{"formula": "C₃H₁₂F₃N", "sg": "Pnma", "xc": "r2SCAN+rVV10", "effective mass of electrons [m₀]": 1.10}